Relaxed structures from a DFT study of Ge on As's site at the As core of the 30° Shockley partial in GaAs (F-43m)

They can include metastable forms and reference structures, such as a clean host or a free molecule. Learned potentials proposed many of the starting structures, and made any amorphous part.

The defect in the dipole's cell (As287Ga288Ge), relaxed in r2SCAN:
576
Lattice="21.4436 -19.6645 0.9696 20.3312 19.6645 -0.8532 0 0 16.0337" pbc="T T T"
As 12.494 9.41 -0.361
Ga 28.723 10.23 -0.288
As 17.194 6.133 -0.185
As 24.15 6.123 -0.154
Ga 19.513 6.941 -0.153
Ga 26.457 6.938 -0.206
As 19.487 9.396 -0.166
As 26.426 9.389 -0.211
Ga 14.828 10.216 -0.235
Ga 21.804 10.208 -0.161
As 14.855 12.677 -0.207
Ga 24.116 13.482 -0.153
As 21.912 2.852 -0.072
Ga 17.254 3.68 -0.119
Ga 24.216 3.67 -0.098
As 21.805 12.664 -0.126
Ga 17.186 13.488 -0.136
As 24.145 15.935 -0.078
Ga 15.204 0.407 0.049
Ga 22.024 0.399 0.046
As 17.252 15.945 -0.048
Ga 19.583 16.778 -0.024
As 12.965 -0.445 0.144
Ga 26.861 -2.858 0.238
Ga 12.966 -2.906 0.287
As 29.295 -6.935 0.402
As 31.643 -3.585 0.395
Ga 10.734 -6.295 0.463
Ga 31.623 -6.068 0.495
As 10.746 -3.899 0.481
As 8.394 -7.004 0.595
Ga 6.111 -2.884 0.726
Ga 33.998 -2.809 0.86
As 6.151 -0.416 0.866
Ga 3.916 0.435 0.957
As 41.223 -0.423 1.098
Ga 38.935 0.412 1.163
As 4.224 2.882 1.204
As 34.163 -0.367 1.284
Ga 6.59 3.681 1.276
As 6.639 6.143 1.37
Ga 34.49 3.747 1.506
As 34.529 6.188 1.538
Ga 8.984 6.93 1.557
Ga 11.328 10.255 1.617
As 11.439 2.817 1.683
As 32.191 2.993 1.676
As 13.694 6.141 1.72
Ga 29.909 6.998 1.672
As 29.892 9.436 1.692
Ge 9.584 -0.616 1.809
Ga 13.739 3.684 1.796
As 27.622 6.135 1.79
Ga 16.018 6.951 1.804
As 16.002 9.408 1.783
As 22.957 9.387 1.84
Ga 18.326 10.216 1.835
Ga 25.266 10.199 1.801
As 25.258 12.647 1.832
As 18.43 2.856 1.91
As 25.382 2.856 1.91
Ga 20.741 3.669 1.92
Ga 27.679 3.679 1.851
As 20.676 6.122 1.86
Ga 22.988 6.934 1.851
As 18.34 12.673 1.872
Ga 20.66 13.49 1.889
As 23.219 -0.419 2.048
As 30.043 -0.409 1.955
Ga 25.52 0.403 2.01
As 20.712 15.946 1.974
Ga 23.03 16.777 1.952
As 16.276 -0.414 2.112
Ga 11.724 0.385 2.077
Ga 18.571 0.406 2.07
As 18.731 -16.789 2.21
Ga 21.044 -15.958 2.175
As 21.043 -3.684 2.191
Ga 16.4 -2.867 2.217
Ga 23.355 -2.871 2.193
As 21.11 -13.502 2.254
Ga 16.5 -12.668 2.313
Ga 23.431 -12.685 2.263
As 16.504 -10.219 2.336
As 23.452 -10.227 2.292
Ga 18.813 -9.404 2.292
Ga 25.777 -9.413 2.335
As 18.79 -6.952 2.275
As 25.769 -6.956 2.308
Ga 21.101 -6.138 2.259
As 14.108 -3.699 2.304
As 28.052 -3.678 2.285
Ga 30.373 -2.822 2.322
Ga 14.152 -6.151 2.352
Ga 28.094 -6.135 2.379
Ga 9.549 -2.957 2.41
Ga 32.169 0.654 2.38
As 30.45 -10.256 2.484
Ga 11.878 -9.438 2.466
As 11.86 -7 2.492
As 32.793 -6.933 2.535
Ga 7.227 -6.2 2.613
As 7.255 -3.771 2.669
Ga 35.134 -6.15 2.755
As 35.19 -3.691 2.843
Ga 7.566 0.4 2.757
Ga 37.545 -2.89 2.934
As 2.835 -0.421 2.97
Ga 0.553 0.42 3.035
As 37.789 -0.437 3.148
Ga 35.506 0.366 3.25
As 7.78 2.834 3.278
As 35.618 2.855 3.462
Ga 10.155 3.586 3.594
As 10.164 6.075 3.594
Ga 33.381 6.989 3.562
As 12.494 9.409 3.649
Ga 31.085 3.847 3.691
As 31.051 6.261 3.68
Ga 12.49 6.933 3.697
Ga 28.737 10.226 3.718
As 14.925 2.853 3.842
As 28.842 2.861 3.843
As 17.188 6.126 3.824
Ga 26.464 6.948 3.799
As 19.488 9.395 3.842
As 26.431 9.399 3.795
Ga 14.825 10.221 3.775
Ga 21.805 10.211 3.848
As 14.846 12.685 3.805
As 21.916 2.854 3.934
Ga 17.247 3.67 3.894
Ga 24.218 3.671 3.909
As 24.158 6.125 3.853
Ga 19.509 6.938 3.857
As 21.816 12.669 3.881
Ga 17.178 13.489 3.878
Ga 24.13 13.49 3.852
As 24.184 15.949 3.927
Ga 22.06 0.402 4.043
Ga 28.914 0.38 3.98
As 17.234 15.946 3.973
Ga 19.563 16.776 3.99
As 19.767 -0.417 4.064
As 26.628 -0.421 4.058
Ga 15.06 0.406 4.094
As 22.186 -16.783 4.174
Ga 17.579 -15.963 4.231
Ga 24.518 -15.954 4.183
As 17.576 -3.689 4.217
As 24.531 -3.691 4.221
Ga 19.877 -2.87 4.186
As 12.749 -0.43 4.191
As 17.642 -13.505 4.301
As 24.588 -13.497 4.271
Ga 19.953 -12.683 4.265
Ga 26.922 -12.684 4.333
As 19.968 -10.226 4.294
Ga 22.285 -9.411 4.292
As 15.327 -6.963 4.34
As 22.267 -6.955 4.273
Ga 17.63 -6.141 4.281
Ga 24.588 -6.145 4.297
Ga 12.929 -2.879 4.3
Ga 26.849 -2.866 4.254
As 13.051 -10.242 4.438
As 26.952 -10.221 4.353
Ga 15.35 -9.41 4.352
As 29.299 -6.932 4.41
As 31.659 -3.583 4.4
Ga 29.287 -9.406 4.461
Ga 10.676 -6.143 4.489
Ga 31.629 -6.066 4.501
As 10.632 -3.679 4.488
As 8.385 -6.995 4.6
Ga 6.175 -2.894 4.707
As 6.404 -0.426 4.802
Ga 34.039 -2.846 4.854
Ga 4.092 0.417 4.939
Ga 32.254 0.649 4.864
As 41.153 -0.423 5.128
Ga 38.866 0.415 5.205
As 4.25 2.877 5.205
As 34.378 -0.433 5.279
Ga 6.599 3.692 5.263
As 6.645 6.151 5.374
Ga 34.511 3.752 5.485
As 34.537 6.191 5.546
As 32.228 2.974 5.64
Ga 8.989 6.932 5.558
Ga 11.328 10.257 5.625
As 11.379 2.784 5.705
As 13.674 6.112 5.732
Ga 29.904 7.005 5.711
As 29.89 9.44 5.713
Ga 13.716 3.645 5.81
Ga 27.671 3.683 5.829
As 27.617 6.139 5.798
Ga 16.005 6.934 5.812
As 15.995 9.395 5.789
As 22.96 9.388 5.847
Ga 18.322 10.207 5.842
Ga 25.269 10.2 5.811
As 25.258 12.649 5.845
As 30.243 -0.352 5.949
As 18.438 2.857 5.915
As 25.375 2.856 5.92
Ga 20.747 3.671 5.927
As 20.68 6.124 5.867
Ga 22.992 6.936 5.856
As 18.341 12.665 5.876
Ga 20.661 13.487 5.892
Ga 23.034 16.782 5.945
Ga 18.598 0.406 6.045
Ga 25.483 0.402 6.048
As 20.717 15.944 5.972
As 16.311 -0.422 6.065
As 23.193 -0.422 6.076
As 18.717 -16.786 6.223
Ga 21.034 -15.955 6.187
As 21.04 -3.686 6.206
Ga 16.409 -2.874 6.211
Ga 23.351 -2.873 6.206
As 21.105 -13.499 6.264
Ga 16.506 -12.666 6.32
Ga 23.426 -12.677 6.273
As 16.506 -10.217 6.349
As 23.453 -10.22 6.3
Ga 18.814 -9.404 6.304
Ga 25.78 -9.406 6.345
As 18.789 -6.952 6.289
As 25.777 -6.946 6.316
Ga 14.161 -6.161 6.347
Ga 21.1 -6.14 6.271
As 14.118 -3.71 6.282
As 28.076 -3.658 6.29
Ga 30.402 -2.785 6.32
Ga 11.634 0.379 6.258
Ga 11.88 -9.447 6.444
As 11.868 -7.01 6.437
Ga 28.106 -6.121 6.386
As 30.451 -10.255 6.491
As 32.789 -6.931 6.546
Ga 7.23 -6.208 6.628
Ga 9.532 -3.015 6.61
As 7.226 -3.768 6.707
Ga 35.129 -6.148 6.776
As 35.175 -3.688 6.879
As 2.866 -0.415 6.913
Ga 7.346 0.428 6.93
Ga 37.525 -2.879 6.955
Ga 0.58 0.422 6.994
As 9.518 -0.619 7.242
As 37.705 -0.418 7.204
Ga 35.409 0.442 7.339
As 7.756 2.851 7.287
As 35.601 2.9 7.483
Ga 10.148 3.598 7.627
As 10.153 6.081 7.604
Ga 33.374 6.992 7.569
Ga 31.087 3.728 7.677
As 31.071 6.18 7.679
Ga 12.486 6.931 7.707
As 12.492 9.407 7.656
Ga 28.724 10.227 7.729
As 14.944 2.85 7.849
As 28.814 2.885 7.841
As 17.193 6.132 7.832
Ga 26.457 6.938 7.811
As 26.426 9.389 7.805
Ga 14.827 10.214 7.782
As 14.854 12.676 7.81
Ga 29 0.44 7.914
As 21.913 2.852 7.945
Ga 17.256 3.679 7.898
Ga 24.217 3.671 7.919
As 24.151 6.123 7.863
Ga 19.513 6.941 7.864
As 19.487 9.395 7.851
Ga 21.804 10.208 7.856
As 21.805 12.663 7.891
Ga 17.185 13.487 7.882
Ga 24.117 13.48 7.862
As 24.139 15.934 7.937
As 26.7 -0.409 8.034
As 17.251 15.944 7.969
Ga 19.581 16.777 7.994
As 19.728 -0.416 8.085
Ga 15.212 0.41 8.07
Ga 22.028 0.399 8.064
As 22.193 -16.782 8.174
Ga 17.579 -15.958 8.247
Ga 24.524 -15.955 8.181
As 17.562 -3.686 8.229
As 24.542 -3.683 8.227
Ga 19.866 -2.868 8.196
As 12.967 -0.458 8.157
As 17.641 -13.501 8.313
As 24.59 -13.498 8.272
Ga 19.953 -12.682 8.277
Ga 26.924 -12.689 8.34
As 19.972 -10.225 8.303
Ga 22.288 -9.409 8.302
As 22.274 -6.953 8.281
Ga 17.62 -6.14 8.292
Ga 24.594 -6.139 8.304
Ga 12.988 -2.919 8.302
Ga 26.862 -2.858 8.255
As 13.032 -10.225 8.448
As 26.952 -10.225 8.362
Ga 15.34 -9.411 8.362
As 15.314 -6.96 8.352
As 29.295 -6.934 8.42
As 31.642 -3.585 8.412
Ga 29.285 -9.409 8.469
Ga 10.733 -6.305 8.484
Ga 31.623 -6.067 8.513
As 10.757 -3.896 8.489
As 8.393 -7.005 8.609
Ga 6.106 -2.9 8.73
Ga 33.998 -2.809 8.877
As 6.143 -0.425 8.869
Ga 3.904 0.441 8.981
As 41.219 -0.423 9.116
Ga 38.932 0.412 9.18
As 4.222 2.885 9.222
As 34.162 -0.367 9.3
Ga 6.588 3.683 9.287
As 6.638 6.143 9.389
Ga 34.49 3.745 9.523
As 34.53 6.186 9.555
Ga 8.984 6.928 9.574
Ga 11.327 10.253 9.634
As 11.424 2.806 9.699
As 32.191 2.993 9.694
As 13.686 6.129 9.737
Ga 29.909 6.998 9.689
As 29.892 9.436 9.71
As 9.581 -0.624 9.774
Ga 13.739 3.67 9.814
As 27.622 6.135 9.807
Ga 16.013 6.943 9.821
As 15.999 9.401 9.8
Ga 25.271 10.204 9.818
As 25.264 12.655 9.849
As 18.431 2.857 9.926
As 25.383 2.856 9.927
Ga 20.742 3.67 9.936
Ga 27.68 3.68 9.868
As 20.678 6.124 9.877
Ga 22.99 6.937 9.868
As 22.961 9.391 9.856
Ga 18.323 10.212 9.852
As 18.339 12.67 9.889
Ga 20.659 13.487 9.906
As 30.043 -0.409 9.972
Ga 25.522 0.403 10.027
As 20.71 15.944 9.99
Ga 23.028 16.775 9.971
As 16.277 -0.416 10.131
As 23.222 -0.419 10.066
Ga 11.766 0.391 10.093
Ga 18.573 0.407 10.087
As 18.73 -16.788 10.227
Ga 21.043 -15.957 10.193
As 21.045 -3.685 10.209
Ga 16.408 -2.869 10.234
Ga 23.356 -2.871 10.21
As 21.109 -13.501 10.271
Ga 16.501 -12.669 10.331
Ga 23.43 -12.684 10.281
As 23.452 -10.226 10.309
Ga 18.814 -9.406 10.31
As 18.792 -6.953 10.292
As 25.768 -6.955 10.326
Ga 21.103 -6.139 10.276
As 14.116 -3.705 10.323
As 28.052 -3.678 10.303
Ga 30.373 -2.821 10.339
As 16.505 -10.22 10.354
Ga 25.776 -9.412 10.354
Ga 14.157 -6.157 10.368
Ga 28.094 -6.134 10.397
Ga 9.562 -3.012 10.424
Ga 32.169 0.653 10.398
As 30.449 -10.258 10.501
Ga 11.879 -9.441 10.483
As 11.863 -7.001 10.51
As 32.792 -6.934 10.552
Ga 7.237 -6.197 10.63
As 7.252 -3.754 10.684
Ga 35.133 -6.151 10.772
Ga 7.491 0.409 10.763
As 35.189 -3.692 10.86
Ga 37.544 -2.891 10.951
As 2.828 -0.424 10.988
Ga 0.547 0.421 11.051
As 37.788 -0.437 11.165
Ga 35.505 0.366 11.267
As 7.798 2.825 11.281
As 35.617 2.854 11.48
Ga 10.174 3.582 11.632
As 10.163 6.07 11.611
Ga 33.381 6.987 11.578
Ga 31.085 3.847 11.708
As 31.051 6.261 11.697
Ga 12.49 6.928 11.717
As 12.493 9.405 11.666
Ga 28.738 10.229 11.735
As 17.188 6.125 11.842
Ga 26.465 6.95 11.816
As 26.433 9.401 11.813
Ga 14.824 10.219 11.792
As 14.845 12.683 11.821
As 14.925 2.852 11.862
As 28.842 2.861 11.86
Ga 17.248 3.669 11.911
Ga 24.219 3.672 11.925
As 24.159 6.126 11.87
Ga 19.508 6.938 11.873
As 19.488 9.394 11.858
Ga 21.806 10.211 11.865
As 21.817 12.668 11.898
Ga 17.177 13.487 11.895
Ga 24.132 13.489 11.871
As 24.183 15.947 11.943
Ga 28.914 0.38 11.997
As 21.917 2.854 11.95
As 17.234 15.945 11.989
Ga 19.562 16.774 12.007
As 19.768 -0.417 12.08
As 26.628 -0.421 12.075
Ga 15.051 0.406 12.105
Ga 22.061 0.403 12.059
As 22.186 -16.782 12.191
Ga 17.578 -15.963 12.248
Ga 24.518 -15.954 12.203
As 17.577 -3.69 12.236
As 24.531 -3.69 12.239
Ga 19.878 -2.87 12.203
As 12.73 -0.434 12.217
As 17.642 -13.505 12.319
As 24.587 -13.498 12.288
Ga 19.952 -12.683 12.283
As 19.968 -10.226 12.312
Ga 22.284 -9.411 12.31
As 22.267 -6.955 12.29
Ga 17.631 -6.142 12.297
Ga 24.588 -6.144 12.315
Ga 12.936 -2.883 12.315
Ga 26.85 -2.866 12.272
Ga 26.921 -12.688 12.354
As 26.952 -10.224 12.371
Ga 15.351 -9.411 12.369
As 15.329 -6.963 12.358
As 29.298 -6.933 12.427
As 31.659 -3.583 12.417
As 13.052 -10.244 12.454
Ga 29.286 -9.407 12.479
Ga 10.675 -6.138 12.501
Ga 31.629 -6.067 12.518
As 10.636 -3.665 12.516
As 8.385 -6.99 12.62
Ga 6.174 -2.899 12.74
As 6.404 -0.436 12.83
Ga 34.039 -2.847 12.871
Ga 32.254 0.649 12.881
Ga 4.088 0.415 12.95
As 41.15 -0.424 13.144
Ga 38.864 0.415 13.222
As 4.252 2.872 13.221
As 34.378 -0.433 13.296
Ga 6.607 3.669 13.29
As 6.649 6.135 13.386
Ga 34.511 3.752 13.502
As 34.537 6.192 13.564
Ga 8.99 6.928 13.578
Ga 11.327 10.256 13.642
As 11.385 2.78 13.732
As 32.228 2.974 13.657
Ga 29.904 7.007 13.727
As 29.89 9.442 13.73
Ga 13.717 3.646 13.833
Ga 27.671 3.684 13.846
As 13.675 6.112 13.751
As 27.617 6.139 13.815
Ga 16.005 6.934 13.83
As 15.996 9.395 13.805
Ga 25.27 10.202 13.829
As 18.437 2.857 13.932
As 25.375 2.856 13.937
Ga 20.746 3.671 13.943
As 20.681 6.124 13.883
Ga 22.992 6.936 13.873
As 22.96 9.389 13.864
Ga 18.322 10.207 13.859
As 18.341 12.665 13.892
As 25.26 12.651 13.864
Ga 20.662 13.487 13.909
As 30.243 -0.352 13.967
As 20.718 15.943 13.988
Ga 23.037 16.781 13.965
As 16.305 -0.42 14.076
As 23.192 -0.422 14.093
Ga 18.593 0.407 14.057
Ga 25.482 0.402 14.065
As 18.717 -16.787 14.24
Ga 21.034 -15.955 14.204
As 21.039 -3.686 14.224
Ga 16.404 -2.873 14.227
Ga 23.35 -2.872 14.223
As 21.104 -13.5 14.281
Ga 16.506 -12.665 14.337
Ga 23.426 -12.677 14.291
As 23.453 -10.22 14.317
Ga 18.814 -9.404 14.321
As 18.788 -6.951 14.307
As 25.777 -6.947 14.333
Ga 21.1 -6.139 14.289
As 14.113 -3.705 14.305
As 28.076 -3.659 14.307
Ga 30.402 -2.785 14.337
Ga 11.594 0.368 14.288
As 16.505 -10.216 14.367
Ga 25.78 -9.407 14.363
As 11.867 -7.008 14.449
Ga 14.159 -6.156 14.362
Ga 28.106 -6.121 14.403
As 30.451 -10.258 14.507
Ga 11.879 -9.445 14.456
As 32.789 -6.932 14.563
Ga 9.531 -2.979 14.642
Ga 7.232 -6.2 14.651
As 7.232 -3.764 14.734
Ga 35.128 -6.148 14.792
As 35.175 -3.689 14.896
As 2.866 -0.417 14.926
Ga 37.525 -2.879 14.972
Ga 0.581 0.421 15.008
Ga 7.377 0.411 14.956
As 37.705 -0.419 15.221
As 9.529 -0.613 15.285
As 7.764 2.842 15.314
Ga 35.409 0.442 15.356
As 35.601 2.9 15.5
As 10.156 6.082 15.622
Ga 33.373 6.995 15.586
Ga 10.155 3.598 15.656
Ga 31.086 3.729 15.694
As 31.071 6.181 15.695
Ga 12.487 6.935 15.725
Ga 29 0.44 15.931
As 14.945 2.851 15.869
As 28.814 2.885 15.857
As 19.723 -0.415 16.099
As 26.7 -0.409 16.051
As 22.194 -16.783 16.19
Ga 24.527 -15.957 16.202
As 17.558 -3.684 16.246
As 24.541 -3.683 16.244
Ga 19.862 -2.867 16.213
Ga 17.579 -15.958 16.264
As 17.641 -13.501 16.33
As 24.591 -13.5 16.288
Ga 19.953 -12.682 16.294
As 19.971 -10.225 16.32
Ga 22.288 -9.409 16.319
As 22.273 -6.953 16.298
Ga 17.617 -6.137 16.308
Ga 24.594 -6.139 16.321
Ga 26.927 -12.695 16.354
As 26.953 -10.229 16.376
Ga 15.338 -9.408 16.378
As 15.311 -6.957 16.369
As 13.03 -10.222 16.463
Ga 29.286 -9.41 16.485
